When Na migration by the interstitial mechanism in β-Ga2O3 in C2/m (path: the lowest for long-range travel along one line, charge +1) is calculated with hybrid DFT (HSE06) (remark: not checked against measurements), the diffusion energy barrier is 0.38 eV, the ΔVm (> 0 if the migration barrier rises under compression) is 1.2 Å^3, the strain derivative of the migration barrier for biaxial strain in the (001) plane (tensile positive) is -9 meV/% and the strain sensitivity of the diffusion (migration) barrier, ∂Em/∂ε, uniaxial stress along [100], tension positive is -32 meV/%.
When a carbon-for-tungsten substitution in monoclinic tungstia in P2₁/c (best-case growth conditions for incorporation, μ_C = -1.89 eV and μ_W = -5.96 eV with the elemental standard states as zero) is calculated with r2SCAN with HSE06 band edges (remark: not checked against measurements), the formation energy E_f of the defect with charge +2 for a Fermi level at the top of the valence band is 0.48 eV, the formation energy E_f of the defect with charge +1 for a Fermi level at the top of the valence band is 3.10 eV, the formation energy E_f of the defect with charge -1 for a Fermi level at the top of the valence band is 6.11 eV, the formation energy E_f of the defect with charge -2 for a Fermi level at the top of the valence band is 7.23 eV and the ΔHf (EF = E_VBM + Eg/2) is 3.58 eV.
When one impact of a neutral 35 eV Ar atom on clean Cu(111) (normal impact on a slab at 0 K, aimed 0.1 Å away from the topmost Cu, with a top Cu atom 0.10 Å off the incident axis and another Cu, 2.1 Å deep, 1.36 Å off it, signed depth from the topmost host atom, negative outward) is calculated with r2SCAN molecular dynamics (remark: one trajectory, not a mean), the depth of the impinging particle after 1 fs of simulation time is -3.97 Å, the depth of the impinging particle after 6 fs of simulation time is -3.32 Å, the depth of the impinging particle after 11 fs of simulation time is -2.67 Å, the depth of the impinging particle after 16 fs of simulation time is -2.02 Å, the depth of the impinging particle after 21.4 fs of simulation time is -1.38 Å and the depth of the impinging particle after 23.9 fs of simulation time is -1.19 Å.
When the gas-phase reaction WO2Br → WO2 + Br is calculated with PBE0-D3(BJ) (remark: not checked against measurements), the molar enthalpy of reaction at 298 K is 410.5 kJ mol⁻¹ and the entropy change on reaction at a temperature of 298 K and a pressure of 1 bar is 109 J/(mol K).
When the splitting of an AlI adsorbate into aluminum and iodine adatoms on the Al₃Ta(110) face terminated by its aluminum layer is calculated with RPBE//rev-vdW-DF2 (remark: this method puts whole depositions too far uphill; the surface itself rearranges), the reaction energy for separately adsorbed reactants and products is -0.38 eV.
We ran r2SCAN on HSE06 geometries on a copper-for-hafnium substitution in monoclinic ordered Hf₀.₅Zr₀.₅O₂ in Pc (polar orthorhombic phase, Hf and Zr in alternate (001) planes, charge +2, spin 3/2, about C1 symmetry, nucleus: Zr with 7 O at 2.02 to 2.27 Å, 4.8 Å from the atom with the most spin) (remark: hardly checked against measurements for such a metal; a lower, rearranged state exists; the isotropic part is numerically unsure by about 3 MHz; the isotropic part lacks core polarization; in a test radical the isotropic part was over 25% off the all-electron value) and found that its isotropic component of the ⁹¹Zr hyperfine tensor is 4.24 MHz.
We ran PW6B95-D3(BJ)//ωB97X-D3(BJ) on the gas-phase abstraction reaction of H atoms with Al(CH₃)₂Cl to give Al(CH₃)₂ and HCl (remark: the same calculation in ωB97M-V missed its lab check on activation energies; the saddle lies below the separated products) and found that its doublet TS enthalpy relative to isolated reactants (T = 298 K) is 66.3 kJ mol⁻¹.
When the reaction Te(NH₂)₂(g) + e⁻ → Te(NH₂)⁻(g) + NH₂(g) is calculated with ωB97M-V//ωB97X-D3(BJ) (remark: not checked against measurements), the Eth (thermochemical, 0 K) is 0.75 eV.
We ran LAK on r2SCAN geometries on a Ga atom (bonded to 4 O at 1.82 to 1.88 Å) in amorphous In-Ga-Zn oxide (In:Ga:Zn = 2:1:3) (defect-free, quenched sample 1) (remark: such values missed their lab check; a learned potential made the glass) and found that its NQCC C_Q for Ga-71 is 15.4 MHz.
When the reaction O-H* + Ru(EtCp)(dmpd) → O-Ru(EtCp)* + Hdmpd (Ru(EtCp)(dmpd) = (2,4-dimethylpentadienyl)(ethylcyclopentadienyl)ruthenium) at a full inhibitor layer of trimethoxy(propyl)silane (bound by Si(nPr)(OMe)3 + H* → SiC5H13O2* + CH4O; 2.8 per nm²), less one molecule per cell, on amorphous SiO2 with 4.1 OH per nm² (1.45 nm² cell, gas at 10 Pa) is calculated with transition-state theory on ωB97M-V//r2SCAN+rVV10 (remark: not checked against measurements; one patch of a glass that a learned potential made; the slab has a lower form; with estimated vibrations), the Arrhenius activation energy for reaction from the adsorbed state (250 °C) is 1.12 eV, the lg(k/s⁻¹) for the reaction starting from the adsorbed state, 250 °C is 1.8, the log10 of the backward rate constant (s⁻¹) at 250 °C is 10.8, the Arrhenius activation energy for desorption of the gaseous product at 250 °C is 1.14 eV, the common logarithm of k_des in s⁻¹ for the volatile product at 250 °C is 8.7 and the log10 of the fraction of impinging molecules that react at 250 °C is -10.0.
When [Co(NH₃)(H₂O)₅]³⁺ in aqueous solution (octahedral, S = 0) is calculated with B3LYP-D4/C-PCM with no outer waters, the internuclear distance between the most positively charged H and the O bonded to it is 0.976 Å, the vibrational zero-point energy is 451.3 kJ mol⁻¹ and the Co coordination number is 6.
When the gas-phase dissociative ionization e⁻ + SiEt3 → SiEt2⁺ + C2H5 + 2 e⁻ is calculated with r2SCAN-D4//ωB97X-D3(BJ) (remark: not checked against measurements), the Eth (thermochemical, 0 K) is 9.80 eV.
When a Zn atom (bonded to 4 O; 3.65 Å from the defect) at interstitial H (charge -1; as a hydroxyl; nearest metals Zn at 2.4 Å, Ga at 2.4 Å, Ga at 2.5 Å, In at 2.7 Å and Zn at 2.7 Å) in amorphous InGaZnO₄ quenched at 270 K/ps is calculated with LAK on r2SCAN geometries (remark: such values missed their lab check; a learned potential made the glass; the structure isn't a minimum in HSE06; it may ionize in a larger cell; metals trap two of the electrons, and in HSE06 such forms are almost never as stable as charge +1), the ⁶⁷Zn quadrupolar coupling constant C_Q is 21.8 MHz.
We ran DFT (r2SCAN) on the fcc Rh Σ9 (11 11 1̄)/(1̄1̄1) [11̄0] asymmetric tilt GB and found that its largest interstitial void radius, measured to the nearest nucleus is 2.09 Å.
When loss of one H atom from adsorbed AlH(CH₃)Cl to the surface, forming Al(CH₃)Cl* and H*, on Al-terminated CuAl₂(001) (θ phase) is calculated with RPBE//rev-vdW-DF2 (remark: this method puts whole depositions too far uphill), the reaction energy for separately adsorbed reactants and products is 0.19 eV.
When a freestanding HfO₂ membrane with (100) faces and 8 cation layers, derived from the cubic Fm-3m polymorph (unpassivated, symmetry enforced) is calculated with r2SCAN+rVV10 (remark: not checked against measurements), the parent-crystal ΔE vs. bulk monoclinic (P21/c) is 203.1 meV per cation.